With HSE06, we obtain for the vacancy–Hf complex (V_Ga–Hf_In) in IGZO (P2/m) (modeled as an ordered alloy) (remark: Hf_In–v_Ga(+3) can rearrange into a lower defect; the host may rearrange around Hf_In–v_Ga(+3); Hf_In–v_Ga(+2) can rearrange into a lower defect; the host may rearrange around Hf_In–v_Ga(+2); Hf_In–v_Ga can rearrange into a lower defect) a (+3/+2) defect level above the top of the valence band of 0.48 eV and a (+3/+2) defect level below the bottom of the conduction band of 2.50 eV.
Calculations on a substitutional N impurity at the Se site in Rb₂SSb₂Se₃ (P1) (1a site at (0.8, 0.63, 0.46)) with r2SCAN+rVV10 with HSE06 band edges (remark: further charges may be stable) yield a (0/-1) defect level above the top of the valence band of 0.88 eV and a (0/-1) defect level below the bottom of the conduction band of 1.26 eV.
With HSE06, we obtain for a substitutional Al impurity at the Ti site in Ca₄N₄Ti (P-1) a (0/-1) defect level above the top of the valence band of 0.62 eV and a (0/-1) defect level below the bottom of the conduction band of 1.86 eV.
Calculations on the Si vacancy in FO₁₇Pr₅Se₃Si₂ (P-1) (lattice site 2i, frac. coords [0.12, 0.72, 0.38]) with r2SCAN with HSE06 band edges (remark: 4f levels left out) yield a (-2/-4) defect level above the top of the valence band of 2.97 eV and a (-2/-4) defect level below the bottom of the conduction band of 2.61 eV.
With DD-RSH-CAM, we obtain for Cr on Hg's site in Hg3Se2Cl2 (I213) (remark: further charges may be stable) a (+2/+1) defect level above the top of the valence band of 0.24 eV and a (+2/+1) defect level below the bottom of the conduction band of 3.30 eV.
Calculations on a substitutional Be impurity at the B site in B₆F₂Li₂O₉ (Cc) (4a site at (0.04, 0.37, 0.6)) with HSE06 (remark: further charges may be stable) yield a (0/-1) defect level above the top of the valence band of 1.81 eV and a (0/-1) defect level below the bottom of the conduction band of 6.31 eV.
With PBE0, we obtain for C on Si's site next to S on O's site in alpha-quartz SiO2 (P3221) (remark: C_Si–S_O(-2) can rearrange into a lower defect; some electrons of C_Si–S_O(-2) may be the host's own; C_Si–S_O can rearrange into a lower defect; the host may rearrange around C_Si–S_O(-2)) a (-1/-2) defect level above the top of the valence band of 7.68 eV.
Calculations on the S vacancy in Ag₂In₂S₃Se (C2) (Wyck. 2b, frac. coords. 0 0.25 0.5) with HSE06 (remark: further charges may be stable) yield a (+2/0) defect level above the top of the valence band of 0.37 eV and a (+2/0) defect level below the bottom of the conduction band of 0.97 eV.
With r2SCAN with HSE06 band edges, we obtain for a H interstitial defect in BaCaGa₄O₈ (Imm2) (remark: further charges may be stable) a (+1/-1) defect level above the top of the valence band of 4.15 eV and a (+1/-1) defect level below the bottom of the conduction band of 0.77 eV.
Calculations on the O vacancy in Ge₄Lu₆O₁₇ (P2/c) (2e site (0, 0.53, 0.25)) with r2SCAN with HSE06 band edges (remark: further charges may be stable) yield a (+2/0) defect level above the top of the valence band of 2.04 eV and a (+2/0) defect level below the bottom of the conduction band of 3.34 eV.
Calculations on interstitial O in MgSO4·H2O (C2/c) with HSE06 yield a (+2/+1) defect level above the top of the valence band of 0.71 eV, a (+2/+1) defect level below the bottom of the conduction band of 6.97 eV, a (+1/0) defect level above the top of the valence band of 1.20 eV, a (+1/0) defect level below the bottom of the conduction band of 6.47 eV, a (0/-1) defect level above the top of the valence band of 3.89 eV and a (0/-1) defect level below the bottom of the conduction band of 3.78 eV.
With DD-RSH-CAM, we obtain for a substitutional C impurity at the O site in magnesium diselenite (Pbcn) (Wyckoff position 4c at (0, 0.43, 0.25)) (remark: further charges may be stable) a (+2/+1) defect level above the top of the valence band of 1.78 eV, a (+2/+1) defect level below the bottom of the conduction band of 4.05 eV, a (+1/0) defect level above the top of the valence band of 3.09 eV, a (+1/0) defect level below the bottom of the conduction band of 2.74 eV, a (0/-2) defect level above the top of the valence band of 3.64 eV and a (0/-2) defect level below the bottom of the conduction band of 2.19 eV.